Calculated properties

gas-phase dissociation NbEtCl4 → NbEtCl3 + Cl
functional: CCSD(T)//ωB97X-D3(BJ)
remark: not checked against measurements; some of this molecule's thresholds have a large triples correction
bond dissociation energy (BDE) at 0 K: 3.21 eV

gas-phase dissociation GaMe3(thf) → GaMe2(thf) + CH3, thf: tetrahydrofuran
functional: ωB97M-V//ωB97X-D3(BJ)
remark: not checked against measurements
bond dissociation energy (BDE) at 0 K: 3.40 eV

gas-phase dissociation WCl5(NEt2) → WCl5 + NEt2
functional: PBE0-D3(BJ)//ωB97X-D3(BJ)
remark: not checked against measurements
bond dissociation energy (BDE) at 0 K: 2.08 eV

gas-phase dissociation GaCl2(hmds) → GaCl(hmds) + Cl, hmds: bis(trimethylsilyl)amido
functional: PBE0-D3(BJ)//ωB97X-D3(BJ)
remark: not checked against measurements
bond dissociation energy (BDE) at 0 K: 4.27 eV

AlH₂(NiPr₂) → AlH₂ + NiPr₂ (gas phase)
functional: CCSD(T)//ωB97X-D3(BJ)
remark: not checked against measurements
bond dissociation energy (BDE) at 0 K: 4.04 eV

gas-phase dissociation TiF4(NCMe) → TiF3(NCMe) + F, NCMe: acetonitrile
functional: CCSD(T)//ωB97X-D3(BJ)
remark: not checked against measurements; some of this molecule's thresholds have a large triples correction
bond dissociation energy (BDE) at 0 K: 5.45 eV

gas-phase dissociation AsH(NEt2)2 → AsH(NEt2) + NEt2
functional: r2SCAN-D4//ωB97X-D3(BJ)
remark: not checked against measurements
bond dissociation energy (BDE) at 0 K: 1.91 eV

the gas-phase dissociation Hf(NMe2)3(OSiH3) → Hf(NMe2)3 + SiH3O
functional: PBE0-D3(BJ)//ωB97X-D3(BJ)
remark: not checked against measurements
bond dissociation energy (BDE) at 0 K: 5.98 eV

gas-phase dissociation MnCp(CO)2(PH3) → MnCp(CO)2 + PH3
functional: B2GP-PLYP-D3(BJ)//ωB97X-D3(BJ)
remark: not checked against measurements; the double hybrid and the other functionals disagree; a ground state's spin is unsure; spin-contaminated
bond dissociation energy (BDE) at 0 K: 2.80 eV

gas-phase dissociation Si(nPr)(OMe)3 → Si(OMe)3 + nPr
functional: CCSD(T)//ωB97X-D3(BJ)
remark: not checked against measurements
bond dissociation energy (BDE) at 0 K: 4.04 eV

Fe(CO)₄(PF₃) → Fe(CO)₃(PF₃) + CO (gas phase)
functional: B2GP-PLYP-D3(BJ)//ωB97X-D3(BJ)
remark: not checked against measurements; the double hybrid and the other functionals disagree; a ground state's spin is unsure; spin-contaminated
bond dissociation energy (BDE) at 0 K: 3.22 eV

gas-phase dissociation Hf(CF3)(NMe2)3 → Hf(NMe2)3 + CF3
functional: ωB97M-V//ωB97X-D3(BJ)
remark: not checked against measurements
bond dissociation energy (BDE) at 0 K: 3.90 eV

Mn(CF₃)(CO)₅ → Mn(CO)₅ + CF₃ (gas phase)
functional: PBE0-D3(BJ)//ωB97X-D3(BJ)
remark: not checked against measurements
bond dissociation energy (BDE) at 0 K: 2.17 eV

the gas-phase dissociation GaMe2(iBu) → GaMe(iBu) + CH3
functional: CCSD(T)//ωB97X-D3(BJ)
remark: not checked against measurements
bond dissociation energy (BDE) at 0 K: 3.26 eV

gas-phase loss of an Cl atom from LaCl₃(py), giving LaCl₂(py), py: pyridine
functional: B2GP-PLYP-D3(BJ)//ωB97X-D3(BJ)
remark: not checked against measurements
bond dissociation energy (BDE) at 0 K: 5.10 eV

gas-phase dissociation Hdmamp → (CH3)2NCH2C(CH3)2 + OH, parent molecule: 1-dimethylamino-2-methyl-2-propanol
functional: CCSD(T)//ωB97X-D3(BJ)
remark: not checked against measurements
bond dissociation energy (BDE) at 0 K: 4.07 eV

the gas-phase dissociation AlMe3(thf) → AlMe2(thf) + CH3, thf: tetrahydrofuran
functional: CCSD(T)//ωB97X-D3(BJ)
remark: not checked against measurements
bond dissociation energy (BDE) at 0 K: 3.68 eV

gas-phase dissociation NbMe5 → NbMe4 + CH3
functional: CCSD(T)//ωB97X-D3(BJ)
remark: not checked against measurements
bond dissociation energy (BDE) at 0 K: 2.00 eV

BF₃·THF(g) → BF₃(g) + THF(g), thf: tetrahydrofuran
functional: CCSD(T)//ωB97X-D3(BJ)
remark: not checked against measurements
bond dissociation energy (BDE) at 0 K: 0.74 eV

the gas-phase dissociation BCl2(dmae) → BCl(dmae) + Cl, dmae: 2-dimethylaminoethoxo
functional: CCSD(T)//ωB97X-D3(BJ)
remark: not checked against measurements
bond dissociation energy (BDE) at 0 K: 5.15 eV

gas-phase dissociation B(iPr)3 → B(iPr)2 + iPr
functional: B2GP-PLYP-D3(BJ)//ωB97X-D3(BJ)
remark: not checked against measurements
bond dissociation energy (BDE) at 0 K: 4.01 eV